Computed values

zinc cadmium selenide (Zn5CdSe6) (P31m)
functional: Stillinger-Weber (force field)
mixing energy relative to CdSe and ZnSe in the P63mc structure: 5.470 meV/atom